First-principles data

Ti3NbMn2 in P4/mmm / r²SCAN / average net Bader charge per Ti atom: 1.05 e / average net Bader charge per Nb atom: -0.60 e / average net Bader charge per Mn atom: -1.28 e
Ra2LaPaO6 in No. 12 / r²SCAN / average net Bader charge per Ra atom: 1.61 e / average net Bader charge per La atom: 2.11 e / average net Bader charge per Pa atom: 2.89 e / average net Bader charge per O atom: -1.37 e
Y3Rh2Ir in P-3m1 / r²SCAN / average net Bader charge per Y atom: 1.64 e / average net Bader charge per Rh atom: -1.47 e / average net Bader charge per Ir atom: -1.98 e
ScHBrCl in No. 186 / r²SCAN+rVV10 / average net Bader charge per Sc atom: 1.87 e / average net Bader charge per H atom: -0.58 e / average net Bader charge per Br atom: -0.60 e / average net Bader charge per Cl atom: -0.69 e
Yb4Hf3O12 in No. 2 / r²SCAN / average net Bader charge per Yb atom: 2.16 e / average net Bader charge per Hf atom: 2.70 e / average net Bader charge per O atom: -1.40 e
Nb3AsSe3 in No. 176 / r²SCAN / average net Bader charge per Nb atom: 1.27 e / average net Bader charge per As atom: -1.20 e / average net Bader charge per Se atom: -0.87 e
CdCON2H4Cl2 in No. 2 / r²SCAN+rVV10 / average net Bader charge per Cd atom: 1.26 e / average net Bader charge per C atom: 2.04 e / average net Bader charge per O atom: -1.28 e / average net Bader charge per N atom: -1.30 e / average net Bader charge per H atom: 0.47 e / average net Bader charge per Cl atom: -0.65 e
Tl2PaTaO6 in No. 225 / r²SCAN / average net Bader charge per Tl atom: 0.76 e / average net Bader charge per Pa atom: 2.98 e / average net Bader charge per Ta atom: 3.03 e / average net Bader charge per O atom: -1.26 e
Sr4PtAg in No. 15 / r²SCAN / average net Bader charge per Sr atom: 1.14 e / average net Bader charge per Pt atom: -2.39 e / average net Bader charge per Ag atom: -2.16 e
In8Sn3 in No. 12 / r²SCAN / average net Bader charge per In atom: 0.06 e / average net Bader charge per Sn atom: -0.16 e
Ag3PtF8 in No. 21 / r²SCAN / average net Bader charge per Ag atom: 0.97 e / average net Bader charge per Pt atom: 2.01 e / average net Bader charge per F atom: -0.62 e
NbFeSi in No. 63 / r²SCAN / average net Bader charge per Nb atom: 1.05 e / average net Bader charge per Fe atom: -0.18 e / average net Bader charge per Si atom: -0.87 e
Pa2N3H in No. 12 / r²SCAN / average net Bader charge per Pa atom: 2.59 e / average net Bader charge per N atom: -1.53 e / average net Bader charge per H atom: -0.58 e
Sc3MgN in Pm / r²SCAN / average net Bader charge per Sc atom: 0.96 e / average net Bader charge per Mg atom: -0.68 e
Sc4HfPd5 in No. 123 / r²SCAN / average net Bader charge per Sc atom: 1.60 e / average net Bader charge per Hf atom: 1.67 e / average net Bader charge per Pd atom: -1.61 e
FeRh2Zn in No. 123 / r²SCAN / average net Bader charge per Fe atom: 0.73 e / average net Bader charge per Rh atom: -0.58 e / average net Bader charge per Zn atom: 0.43 e